Calculated properties

Calculations on a Fe4CoAlSi4(110) slab [P4mm, No. 99] with r2SCAN yield a specific surface energy of 1.87 J/m^2.

With r2SCAN+rVV10, we obtain for Hf4NbTe2 [I4/mmm, No. 139] a density of 10.69 g/cc, an E_hull (compound itself excluded from the hull) of 30 meV per atom, an atomisation energy per atom of 5.99 eV atom⁻¹ and a density of states at the Fermi level of 0.56 per eV per atom.